Calculated properties

iron (space group Im-3m), cleavage along a (100) plane doped with Al at Fe sites, 3.22 Al per nm² or 1 per 4 primitive cells of the plane, neutral cell, cut between atomic planes 1.39 Å apart, with Al in the crystal before cleaving; DFT (PBEsol); Al Bader charge 1.66 e; shortest aluminum-iron distance 2.462 Å; local magnetic moment on Al 0.06 μB; elongation along the sheet normal 0.03 Å
α-alumina (space group R-3c), H in an interstitial position adjacent to a substitutional La impurity at the Al site, charge +1, atom: Al with 6 O at 1.84 to 1.98 Å, 2.3 Å from the defect; r2SCAN meta-GGA; net Bader charge on Al in the ground state 2.51 e; shift in the QTAIM atomic charge of Al from its value in the defect-free crystal 0.00 e
rutile GeO2 (space group P42/mnm), Al on Ge's site next to As on Ge's site, charge 0, atom: Al with 6 O at 1.87 to 1.91 Å, part of the defect; r2SCAN meta-GGA; net Bader charge on Al in the ground state 2.54 e
AlN(0001) with 3/4 ML of F (1 ML = one per top-layer Al atom), surface Al atom (bonded to 3 N, and to Cl of the adsorbate; 1.7 Å below the adsorbate-free surface's top heavy atom; one of 3 alike) beside intact adsorbed SiCl4, coverage 1.00 per nm²; r²SCAN on r²SCAN+rVV10 geometries (remark: the slab has an unscreened polarization field; at best metastable, as a reacted form is lower; a bond of the surface opens); net Bader charge of the aluminum atom in the ground state 2.39 e; Bader charge on core-ionised Al, counting the hole's positive charge 2.61 e; peak-to-peak variation of the initial-state aluminum 2p3/2 shift among like atoms 0.09 eV
bare Al(111) slab, surface Al atom (bonded to 9 Al, and to F of the adsorbate; 0.3 Å above the adsorbate-free surface's top heavy atom) beside reacted SF6 (split into F3S (with no bond to the surface) and 3 × F (on Al)), coverage 0.91 per nm²; r²SCAN on r²SCAN+rVV10 geometries (remark: other products may be lower); net Bader charge of the aluminum atom in the ground state 0.87 e; Bader charge on core-ionised Al, counting the hole's positive charge -0.32 e
titanium trialuminide (space group I4/mmm), D022 structure; r2SCAN meta-GGA; Bader charge of Al at the site neighbouring 8 Al and 4 Ti -0.30 e
TaN(001)/a-Al2O3/TaN(001) stack with 4.8 extra O atoms per nm², Al atom (bonded to 1 F at 1.71 Å and 3 O at 1.75 to 1.79 Å; bonded to the added F; 3.5 Å into the amorphous Al2O3 from the electrode's outer plane) at interstitial F (2.0 Å into the amorphous Al2O3 from the electrode's outer plane) in a stack; r2SCAN meta-GGA (remark: one small model of the interface; the stack has a lower, rebuilt form); ground-state net Bader charge on the aluminum atom 2.59 e; number of extra electrons on the core-ionised atom in bands within approximately 1 eV of the Fermi level 0.01
hexagonal boron nitride, N vacancy adjacent to a substitutional Al impurity at the B site, at the measured lattice, charge +1, atom: Al with 3 N at 1.77 to 2.14 Å, part of the defect; r2SCAN meta-GGA (remark: the vacancy's electrons may be shared out unevenly); net Bader charge on Al in the ground state 2.30 e
palladium silicide (space group P-62m), substitutional Al impurity at the Pd site, the lowest of the inequivalent sites; r2SCAN meta-GGA; Al Bader charge 1.94 e; local magnetic moment on Al 0 μB; trace of the relaxation volume tensor 2.2 Å³; shortest aluminum-palladium distance 2.64 Å; shortest aluminum-silicon distance 2.71 Å
Mo (space group Im-3m), cleavage through a sheet of Al on Mo sites in the (100) plane, 2.52 Al per nm² or 1 per 4 primitive cells of the plane, neutral cell, cut between atomic planes 1.58 Å apart, with Al in the crystal before cleaving; r2SCAN meta-GGA (remark: r2SCAN probably overstates the clean faces' magnetism); Al Bader charge 1.02 e; shortest aluminum-molybdenum distance 2.754 Å; elongation along the sheet normal -0.01 Å
cubic yttrium oxide, O self-interstitial adjacent to a substitutional Al impurity at the Y site, charge -2, on the Y site with 6 O at 2.25 to 2.33 Å, atom: Al with 4 O at 1.75 to 1.83 Å, part of the defect; r2SCAN meta-GGA; net Bader charge on Al in the ground state 2.47 e
rhombohedral perovskite lanthanum aluminate, substitutional Co impurity at the Al site, charge 0, atom: Al with 6 O at 1.89 to 1.91 Å, 3.8 Å from the defect; r2SCAN meta-GGA; net Bader charge on Al in the ground state 2.52 e; shift in the QTAIM atomic charge of Al from its value in the defect-free crystal 0.00 e